## In5CoHf in #123
GGA-PBEsol results
bulk modulus: 93 GPa

## GdCa3NP2 in #71
GGA-PBEsol results
bulk modulus: 71 GPa

## AlGa4BAs6 in #156
GFN1-xTB (tight binding) results
bulk modulus: 68 GPa

## vacancy-ordered double perovskite cesium hexachlorostannate
r²SCAN results
bulk modulus: 12 GPa

## MoWN2 in #187, using the NbMoN2 cell parameters
PET-OMat-S (machine-learned potential) results
remark: doubtful: the result may have an error that comes from the set-up or the analysis
bulk modulus: 297 GPa

## Al4CuNi2 in #166
GGA-PBEsol results
bulk modulus: 112 GPa

## Al2PAs in #166, using the Ga2PAs cell parameters
PET-OMat-S+D3(BJ) (machine-learned potential) results
bulk modulus: 77 GPa

## CdIn6Ca2 in #164
r²SCAN results
bulk modulus: 45 GPa

## hafnium silicate (HfSiO4) in #65
PET-OMat-S (machine-learned potential) results
bulk modulus: 240 GPa

## FeSc3S6 in #148
r²SCAN results
bulk modulus: 80 GPa

## NaKFrAs in #164
GGA-PBEsol results
bulk modulus: 7 GPa

## Ni3YB2 in #191
SevenNet-0 (machine-learned potential) results
bulk modulus: 181 GPa